First-principles data

- Sn₄Se₅ (tin selenide) (I4/m): DFT-HSE06 DOS within ~0.2 eV of EF 0.390 states/eV per atom
- B2 PdAl: GW (G0W0 from PBEsol) DOS within ~0.2 eV of EF 0.316 states/eV per atom, mean Fermi velocity ⟨vF⟩ 10.39 10⁵ m/s